First-principles data

| Crystal | Space group | System | Functional | Remark | Result |
|---|---|---|---|---|---|
| cubic RuAl | Pm3̄m | F diffusing interstitially, highest saddle point along the three-dimensional migration path, F adjacent to 3 Al and 2 Ru | r2SCAN | - | closest F-Al contact 1.88 Å; closest F-Ru contact 2.12 Å; distance from F to the nearest ideal Ru lattice site 1.54 Å; F jump distance 0.79 Å |
| the gas-phase abstraction NbI5 + CH3 → NbI4 + CH3I | - | - | transition-state theory with Eckart tunneling on PW6B95-D3(BJ)//ωB97X-D3(BJ) | not checked against measurements; overstated, as the saddle lies below the reactants | log₁₀ of the second-order rate constant (cm³ molecule⁻¹ s⁻¹) in the infinite-pressure limit at 100 °C -11.2; log₁₀ of the second-order rate constant (cm³ molecule⁻¹ s⁻¹) in the infinite-pressure limit at 200 °C -11.3; log₁₀ of the second-order rate constant (cm³ molecule⁻¹ s⁻¹) in the infinite-pressure limit at 300 °C -11.4; log₁₀ of the second-order rate constant (cm³ molecule⁻¹ s⁻¹) in the infinite-pressure limit at 400 °C -11.4 |
| bixbyite In₂O₃ | - | Mg interstitial, charge state +2, free-carrier scattering neglected | r2SCAN + T-matrix and Boltzmann transport | this method missed its lab check on dopants that give free carriers; the defect's scattering is probably a little low | lattice thermal conductivity (LTC) with 1 × 10^17 defects/cm^3 at T = 300 K 13.4 W/m·K; κ_lat(300 K) at a defect concentration of 1×10¹⁸ cm⁻³ 13.4 W/m·K; lattice thermal conductivity (LTC) with 1 × 10^19 defects/cm^3 at T = 300 K 13.2 W/m·K; κL at 300 K with 1 × 10²⁰ defects/cm³ 11.5 W/m·K; κL at 300 K with 1 × 10²¹ defects/cm³ 7.56 W/m·K |
| bare C54-TiSi2(001) | - | surface Ti atom (bonded to 8 Si, and to 2 F and W of the adsorbate; 0.2 Å above the adsorbate-free surface's top heavy atom) beside intact adsorbed WF6, coverage 0.64 per nm² | r2SCAN ΔSCF on r2SCAN+rVV10 geometries | its lab check passed, but had no case like this; the thin slab distorts; the surface is metastable, as it has a lower form; its calibration, in a metal, may not carry over; at best metastable, as a reacted form is lower | Ti 2p3/2 binding energy (referenced to the Fermi level, calibrated to one measured line) 454.39 eV |
| cubic Mo | Im3̄m | H-N interstitial pair, 108-site supercell, pair separation 3.22 Å, 1 common host neighbor, H coordinated by 4 Mo and N by 6 Mo | r2SCAN | - | change in relaxation volume upon pair formation -0.1 Å³; maximum host-atom displacement 0.36 Å; partial charge on hydrogen from Bader analysis -0.52 e; closest H-Mo contact 1.85 Å; partial charge on nitrogen from Bader analysis -1.51 e; closest N-Mo contact 1.94 Å |
| Si dangling bond (backed by two O and one Si) with P in place of the Si near the interface of SiO2 on Si(110) | - | 1.4 Å from interface 1 on the amorphous SiO₂ side | HSE06 | one site in one model | net spin polarization N↑ − N↓ in charge state 0 0.00 Bohr magnetons; shortest bond length of the P atom, to O, charge state 0 1.611 Å; IAO-based partial atomic charge on P at total charge 0 0.93 e |
| gaseous IrO2⁻ | - | singlet, anion of: iridium dioxide | ωB97X-D3(BJ) | - | stockholder (Hirshfeld) charge on Ir -0.16 e; per-atom O Hirshfeld charge -0.42 e |
| InGaZnO₄ (amorphous, low density, 5.24 g/cm³) | - | In atom (bonded to 4 O; 2.48 Å from the defect) at interstitial H (charge +1; as a hydroxyl; nearest metals Zn at 2.4 Å, In at 2.5 Å, In at 2.7 Å, In at 2.7 Å and Zn at 3.6 Å) | HSE06 on r2SCAN geometries | such values missed their lab check, which had only other elements; a learned potential made the glass | QCC C_Q for In-115 303 MHz |